- K4Mn7As6 (space group C2): r²SCAN volume 23.6 Å³ per atom
- monoclinic thallous molybdate (Tl2MoO4) (space group C2, monoclinic): HSE computed band gap 4.13 eV